Computed values

With DFT (PBEsol), we obtain for YNaPb2S4 (P2/m) a calculated band gap of 1.16 eV.